Computed values

RPBE gives Si diffusion along the coincidence interface of Ir(111) with Ti-terminated TiN(111) (matched at 16:13 surface cells, rotated by 13.9°, TiN strained by 0.8% and 0.8%) (remark: the same calculation in r2SCAN missed its lab check; an idealized interface; metastable, as the host can rebuild around the defect) a migration barrier of the pair of substitutional Si and a vacancy on Ir sites (along [-101]) of 1.84 eV and a migration barrier of the pair of substitutional Si and a vacancy on Ir sites (along [1-21]) of 1.84 eV.

PBEsol predicts that Si diffusion along the Σ5 (001) twist grain boundary in fcc Ir (remark: the same calculation in r2SCAN missed its lab check) has a migration barrier of the pair of substitutional Si and a vacancy on Ir sites (along [310]) of 1.15 eV and a migration barrier of the pair of substitutional Si and a vacancy on Ir sites (along [-130]) of 1.15 eV.